DFT results

When SrCaMo2O8 (I-4) is calculated with LDA, the bulk modulus B_0 is 88 GPa.
We ran r2SCAN on Mo2GaC (R-3m) (constrained to the Cr2GaC lattice) and found that its softest optical mode frequency at q = 0 (negative if unstable) is 151.1 cm⁻¹.